DFT results

crystal	symmetry	system	functional	remark	result
V2U	Fd-3m	uniaxial ε_[001] = +4.5%, ε⊥ = 0	DFT-r2SCAN	-	average nearest-neighbor distance ⟨dNN⟩ 2.721 Å; shortest U–X distance (X in the first shell) 3.025 Å; longest center-to-vertex distance in the U coordination polyhedron 3.194 Å
CoPt3Ni4	Imm2	+2% biaxial strain in the (100) plane, other dimensions held	DFT-PBEsol	-	average nearest-neighbor distance ⟨dNN⟩ 2.555 Å; shortest Pt–X distance (X in the first shell) 2.554 Å; longest center-to-vertex distance in the Pt coordination polyhedron 2.742 Å
Ir2Bi5O12	C2/m	+0.75% shear strain between [001] and [010]	DFT-r2SCAN	-	average nearest-neighbor distance ⟨dNN⟩ 2.171 Å; shortest O–X distance (X in the first shell) 1.978 Å; longest center-to-vertex distance in the O coordination polyhedron 2.459 Å
C6H3Cl3	C2/c	(001) biaxial strain, ε∥ = -2.4%, ε⊥ = 0	HSE06+D3	-	average nearest-neighbor distance ⟨dNN⟩ 1.314 Å; shortest H–X distance (X in the first shell) 1.081 Å; longest center-to-vertex distance in the H coordination polyhedron 1.081 Å
Fe3PdPt2	P3m1	-	DFT-r2SCAN	doubtful: two programs disagree under PBEsol	average nearest-neighbor distance ⟨dNN⟩ 2.585 Å; unit-cell edge length c 12.86 Å
Nb3GeO6	P6322	(0001) biaxial strain, ε∥ = +1.6%, ε⊥ = 0	DFT-r2SCAN	-	average nearest-neighbor distance ⟨dNN⟩ 2.137 Å; shortest O–X distance (X in the first shell) 2.107 Å; longest center-to-vertex distance in the O coordination polyhedron 2.469 Å
TiCuIn2S4	Amm2	fixed In2CuMnS4 cell	DFT-PBEsol	-	average nearest-neighbor distance ⟨dNN⟩ 2.395 Å; mean distance between the titanium site and the 4 closest atoms 2.314 Å
CuCa4O5	I4/m	fixed Ca4AgO5 cell	DFT-r2SCAN	-	average nearest-neighbor distance ⟨dNN⟩ 2.334 Å; mean distance between the copper site and the 6 closest atoms 2.325 Å
SrPdBr6	R-3	+2% uniaxial strain along [1-100], other dimensions held	DFT-HSE06	-	average nearest-neighbor distance ⟨dNN⟩ 2.558 Å; shortest Br–X distance (X in the first shell) 2.474 Å; longest center-to-vertex distance in the Br coordination polyhedron 2.475 Å
ordered Si1.5Ge0.5C3	Cm	uniaxial ε_[100] = +2.4%, ε⊥ = 0	DFT-r2SCAN	-	average nearest-neighbor distance ⟨dNN⟩ 1.736 Å; shortest Si–X distance (X in the first shell) 1.881 Å; longest center-to-vertex distance in the Si coordination polyhedron 2.000 Å
Ti2Ga	Cmcm	+3% shear strain between [001] and [100]	DFT-r2SCAN	-	average nearest-neighbor distance ⟨dNN⟩ 2.718 Å; shortest Ti–X distance (X in the first shell) 2.705 Å; longest center-to-vertex distance in the Ti coordination polyhedron 3.034 Å
Sn2Ca3GeF18	R32	fixed Sr3Sn2GeF18 cell	DFT-r2SCAN	-	average nearest-neighbor distance ⟨dNN⟩ 1.978 Å; mean distance between the calcium site and the 6 closest atoms 2.330 Å
Ta2Ni3	P4/nmm	+1% biaxial strain in the (001) plane, other dimensions held	DFT-r2SCAN	-	average nearest-neighbor distance ⟨dNN⟩ 2.594 Å; shortest Ni–X distance (X in the first shell) 2.592 Å; longest center-to-vertex distance in the Ni coordination polyhedron 2.633 Å
GaAlNb6C2	Amm2	(010) biaxial strain, ε∥ = +3%, ε⊥ = 0	DFT-r2SCAN	-	average nearest-neighbor distance ⟨dNN⟩ 2.327 Å; shortest Nb–X distance (X in the first shell) 2.215 Å; longest center-to-vertex distance in the Nb coordination polyhedron 2.242 Å
RhIrCaO6	P-31m	fixed SrIrRhO6 cell	DFT-PBEsol	-	average nearest-neighbor distance ⟨dNN⟩ 2.009 Å; mean distance between the calcium site and the 6 closest atoms 2.489 Å
Sn2Hf3O10	R-3m	fixed Hf3Ti2O10 cell	DFT-r2SCAN	-	average nearest-neighbor distance ⟨dNN⟩ 2.128 Å; mean distance between the tin site and the 8 closest atoms 2.143 Å
Mo4S3	R-3m	fixed Bi4S3 cell	r²SCAN+rVV10	-	average nearest-neighbor distance ⟨dNN⟩ 2.436 Å; average Mo-site bond length (first coordination sphere) 2.509 Å
Ti8MnWCo2	C2/m	+1.5% shear strain between [100] and [010]	DFT-r2SCAN	-	average nearest-neighbor distance ⟨dNN⟩ 2.570 Å; shortest Mn–X distance (X in the first shell) 2.543 Å; longest center-to-vertex distance in the Mn coordination polyhedron 2.586 Å
Lu6TeO12	R-3	on the lattice of Sc6TeO12	DFT-HSE06	-	average nearest-neighbor distance ⟨dNN⟩ 2.003 Å; mean distance between the lutetium site and the 6 closest atoms 2.169 Å
La6PAs5	C2/m	under +4.5% shear between [001] and [010]	DFT-r2SCAN	-	average nearest-neighbor distance ⟨dNN⟩ 3.041 Å; shortest La–X distance (X in the first shell) 3.019 Å; longest center-to-vertex distance in the La coordination polyhedron 3.151 Å
Ir3PuB2	P6/mmm	(0001) biaxial strain, ε∥ = +2.4%, ε⊥ = 0	DFT-PBEsol	-	average nearest-neighbor distance ⟨dNN⟩ 2.317 Å; shortest B–X distance (X in the first shell) 2.202 Å; longest center-to-vertex distance in the B coordination polyhedron 2.202 Å
orthorhombic SnAg3	-	under +3% shear between [010] and [001]	DFT-r2SCAN	-	average nearest-neighbor distance ⟨dNN⟩ 2.927 Å; shortest Ag–X distance (X in the first shell) 2.916 Å; longest center-to-vertex distance in the Ag coordination polyhedron 3.091 Å
In6AsP5	P31m	+4.5% shear strain between [11-20] and [1-100]	DFT-HSE06	-	average nearest-neighbor distance ⟨dNN⟩ 2.551 Å; shortest P–X distance (X in the first shell) 2.536 Å; longest center-to-vertex distance in the P coordination polyhedron 2.576 Å
anatase titanium dioxide	I41/amd	under +2.25% shear between [001] and [110]	DFT-HSE06	-	average nearest-neighbor distance ⟨dNN⟩ 1.928 Å; shortest Ti–X distance (X in the first shell) 1.928 Å; longest center-to-vertex distance in the Ti coordination polyhedron 1.980 Å